First-principles data

With r2SCAN meta-GGA, we obtain for an In atom (bonded to 5 O; 3.86 Å from the defect) at interstitial H (charge -1; as H on metal; nearest metals In at 1.8 Å, In at 2.0 Å, In at 3.3 Å, Zn at 3.4 Å and Ga at 3.4 Å) in low-density a-InGaZnO4 model with ρ = 5.53 g·cm⁻³ (remark: not checked against measurements; a learned potential made the glass; usually not the lowest form at this charge; without the cell's charged background, about 0.2 eV higher per unit of positive charge; with the core hole its sign may differ) an initial-state In 1s binding energy relative to the average for indium in the defect-free film of -0.13 eV and an initial-state In 1s core-level binding energy shift relative to the same atom in the defect-free structure of -0.11 eV.